When Sc<sub>3</sub>N (space group P6<sub>3</sub>22, #182) is calculated with r2SCAN, the total magnetic moment per atom is 0.52 μB/atom.
We ran PBEsol on Fe<sub>3</sub>Mg<sub>5</sub>H<sub>20</sub> (space group I-4, #82) and found that its shear modulus is 44 GPa and its Young's modulus (Y) is 108 GPa.
We ran r²SCAN+U on CrTcOF5 (space group P2/c) and found that its theoretical density is 4.36 g/cm3 and its energy relative to competing phases is 54 meV atom⁻¹.
When TlH<sub>3</sub>Br<sub>4</sub> (space group R-3c, #167) is calculated with the RPA on the volume (on r²SCAN's orbitals), the V<sub>0</sub> (RPA) is 25.31 A^3/atom.
When Cr<sub>2</sub>SiOSe<sub>4</sub> (space group R3m, #160) is calculated with PET-OMat, harmonic, on a structure that the potential relaxed and DFT didn't, the MLIP-predicted lowest ω<sub>opt</sub>(Γ) (< 0 if imaginary) is 11 cm⁻¹, the highest zone-centre mode wavenumber from an ML force field neglecting LO/TO splitting is 1167 cm⁻¹, the phonon ω<sub>min</sub> over cell-doubling q (ML potential, < 0 if imaginary) is 5 cm⁻¹, the most negative phonon frequency (MLIP, 0 if no imaginary modes) is 0 cm⁻¹, the MLIP maximum phonon frequency is 1167 cm⁻¹ and the average phonon frequency from a machine-learning interatomic potential is 241 cm⁻¹.
We ran r²SCAN+U+rVV10 on CoSbF<sub>6</sub> (space group P-1, #2) and found that its calculated E<sub>g</sub> is 3.75 eV.
We ran r2SCAN on AlPd<sub>6</sub>FeB (space group P4/n, #85) and found that its bulk elastic modulus is 179 GPa.
When BeSiB<sub>2</sub>N<sub>4</sub> (space group Pc, #7) is calculated with r2SCAN, the bulk elastic modulus is 308 GPa.
When FeSiO<sub>3</sub> orthopyroxene is calculated with r²SCAN+U, the total magnetic moment per atom is 0.00 μB/atom.
When ordered Hg<sub>0.5</sub>Cd<sub>0.5</sub>Ge<sub>0.5</sub>Si<sub>0.5</sub>P<sub>2</sub> (space group I-4, #82) (light: lamp, lifetime: 1, gap: HSE06, bands: semilocal) is calculated with a photovoltaic cell's simulation (drift-diffusion, with HSE06's gap and AMSET on r²SCAN's bands), the power conversion efficiency under lamp illumination is 23.9 %, the Voc (lamp illumination) is 0.77 V, the short-circuit current per unit incident power under lamp illumination is 404 mA/W and the fill factor under lamp illumination is 77 %.
We ran r2SCAN on BeBH<sub>4</sub> (space group C2/m, #12) and found that its bulk elastic modulus is 13 GPa.
When CdCeCsSe<sub>3</sub> (space group Cmcm, #63) is calculated with r²SCAN+rVV10, the largest site-resolved magnetic moment is 1.02 μB, the J<sub>s</sub> is 0.00 T and the energy by which FM order is favored over the best competing order is -1 meV per magnetic atom.
We ran r²SCAN+rVV10 on Cr2SnTe5 (space group P3) and found that its cell volume per atom is 27.6 A^3/atom.
We ran r2SCAN on TaSiN<sub>3</sub> (space group Pc, #7) and found that its total magnetic moment per atom is 0.00 μB/atom.
When Ge<sub>2</sub>WSe<sub>7</sub> (space group C2/m, #12) is calculated with r²SCAN+rVV10, the theoretical density is 6.02 g/cm3, the energy relative to competing phases is 176 meV atom⁻¹ and the cohesive energy E<sub>c</sub> is 3.73 eV/atom.
When CoRbO<sub>2</sub> (space group P-1, #2) is calculated with r²SCAN+U, the formation enthalpy is -1.36 eV/atom.
We ran r2SCAN on Mn<sub>3</sub>W (space group Cmcm, #63) and found that its theoretical density is 10.25 g/cm3, its energy relative to competing phases is 181 meV atom⁻¹, its cohesive energy E<sub>c</sub> is 4.23 eV/atom and its Fermi-level density of states is 0.74 per eV per atom.
We ran HSE06 on SnAu<sub>2</sub>BaS<sub>4</sub> (space group Pban, #50) and found that its calculated minimum direct band gap is 2.51 eV.
When LiNbO3-type ScFeO<sub>3</sub> is calculated with HSE06, the total magnetic moment per atom is 0.00 μB/atom.
We ran r2SCAN on MoV<sub>2</sub>Sr<sub>3</sub>Ge<sub>3</sub> (space group Pmma, #51) and found that its theoretical density is 5.31 g/cm3, its energy relative to competing phases is 61 meV atom⁻¹, its cohesive energy E<sub>c</sub> is 4.03 eV/atom and its Fermi-level density of states is 0.52 per eV per atom.
We ran r²SCAN+rVV10 on LaAgSb2O5 (space group P-1) and found that its theoretical density is 6.66 g/cm3, its energy relative to competing phases is 88 meV atom⁻¹, its cohesive energy E<sub>c</sub> is 4.98 eV/atom and its Fermi-level density of states is 0.04 per eV per atom.
We ran r²SCAN+rVV10 on FeS (space group Cmc2<sub>1</sub>, #36) and found that its formation enthalpy is -0.51 eV/atom. Experiment gives FeS (α, P-62c) a formation enthalpy of -100 kJ/mol (298 K).
When BC<sub>8</sub>N (space group Cc, #9) is calculated with r2SCAN, the theoretical density is 2.17 g/cm3, the energy relative to competing phases is 56 meV atom⁻¹ and the cohesive energy E<sub>c</sub> is 7.41 eV/atom.
When VFe<sub>4</sub>Se<sub>5</sub> (space group P2<sub>1</sub>/m, #11) is calculated with r²SCAN+rVV10, the cell volume per atom is 20.3 A^3/atom.